crystal & case & method & avg. d(Cr–NH3) [Å] & mean Cr–O(aqua) distance [Å] & no. of H-bonds donated to outer H₂O & number of hydrogen bonds donated to the solute by outer-shell water molecules \\
\hline
aqueous [Cr(NH3)(H2O)5]³⁺ & octahedral, quartet & B3LYP-D4/C-PCM with 12 explicit outer waters & 2.066 & 2.003 & 11 & 0.00 \\